Calculated properties

tetragonal MnFeSi₄ [P4/mmm], Pb(Si) defect (next to 4 Mn and 1 Si), 1 out of 36 / r2SCAN+rVV10 / density of states within about 0.4 eV of the Fermi energy 0.307 states/eV per atom / spin polarization around the Fermi energy -4.64 % / largest single-site spin moment (m_max) 1.272 μB
trigonal Zr₆AuSn₂ [P31m], neutral Snᵢ defect, 27-atom supercell / SCAN+rVV10 / density of states within about 0.4 eV of the Fermi energy 0.734 states/eV per atom